Simulation summary

A nanosheet of NbS₂ was studied in SevenNet-0 (machine-learned potential) (remark: doubtful: it includes the strain energy of another functional's geometry), where its E_f equals -1.01 eV per atom. Within GGA-PBEsol, Mn₂CoNiSi₂ (P-3m1) (2 + 2 superlattice) is found to have a theoretical electronic band gap of 0.00 eV. Within r2SCAN+D3(BJ), a nanosheet of BiSbSe₂Te (two layers, turned 180°, Se over Sb) is found to have a VBM depth below vacuum of 5.43 eV. In₃PAs₂ (Imm2) was studied in PBE+D3, where its bulk elastic modulus equals 55 GPa. ZrTiTa₂Si₃Ge (Pm) (1 + 1 superlattice) was studied in GGA-PBE, where its mass density equals 8.205 g/cm³, its average distance from each atom to its closest neighbor equals 2.618 Å, its unit cell dimension a equals 4.784 Å, its b equals 3.613 Å, its c-axis lattice parameter equals 7.709 Å and its ∠(a, c) of the conventional cell equals 92.16 deg. Within PBEsol+D3(BJ), a nanosheet of GaSe is found to have a theoretical electronic band gap of 2.36 eV. Within RPBE, AlInB₂N₄ (P3m1) (1 + 1 superlattice) is found to have a m_h* (harmonic average over directions) of 0.833 mₑ. Within r2SCAN+rVV10, a sheet of ZrSSe (remark: doubtful) is found to have an electron affinity χ of 5.20 eV. Within LDA, AgPt (P4/mmm) (1 + 1 superlattice) is found to have a directionally averaged bare plasma frequency of 6.926 eV, an in-plane Drude plasma frequency of 7.651 eV, a ħω_p,c of 5.182 eV, a ⟨ρλ⟩ (orientational average) of 8.222 10⁻¹⁶ Ω m², an ab-plane ρ × λ of 6.672 10⁻¹⁶ Ω m² and a ρλ along the c-axis of 15.35 10⁻¹⁶ Ω m². KTlPb₂I₆ (Amm2) (1 + 1 superlattice) was studied in r²SCAN, where its mass density equals 5.533 g/cm³, its average distance from each atom to its closest neighbor equals 3.288 Å, its unit cell dimension a equals 11.91 Å, its b equals 4.668 Å, its c-axis lattice parameter equals 15.32 Å and its average distance d_avg from Tl to the 8 nearest atoms equals 3.703 Å. Within LDA, AgGaO2 (P3m1) is found to have a unit cell dimension a of 3.096 Å, a c-axis lattice parameter of 6.116 Å, a mass density of 6.857 g/cm³, an average distance from each atom to its closest neighbor of 1.917 Å and an average distance d_avg from Ag to the 4 nearest atoms of 2.256 Å. BaCaAl4Pb2Si2 (P3m1) (1 + 1 superlattice) was studied in MACE-MPA-0 (machine-learned potential), where its E_f equals -0.16 eV per atom. Within PBEsol+D3, HgZnSeS (R3m) (1 + 1 superlattice) is found to have a mean atomic volume of 23.6 Å³ per atom. CoNi₃Al₈ (C2/m) was studied in LDA, where its E_f equals -0.45 eV per atom. TaSbNb2C2S2 (Pmm2) (1 + 1 superlattice) was studied in LDA, where its theoretical electronic band gap equals 0.00 eV. Experimentally, MnCO3 (R-3c) has a formation enthalpy of -889.3 kJ/mol (rhodochrosite, 298 K). Within WC, calcite-type MnCO₃ (remark: not the ground state; doubtful: it includes the strain energy of another functional's geometry) is found to have an E_f of -1.44 eV per atom.